r2SCAN predicts that AlAuH4 (Cmmm) has a mean density of states in a window of roughly ±0.2 eV centred on EF of 0.010 states/eV per atom.
PET-MAD-S 1.6 (machine-learned potential) predicts that ScZn2Te3Cl (P-6m2) has a formation enthalpy of -0.71 eV per atom.
HSE06@PBE gives AlGa2P3 (P3m1) a theoretical band gap of 2.25 eV.
r2SCAN predicts that ordered Hf0.5Zr0.5O2 (Pc) has a theoretical band gap of 4.37 eV.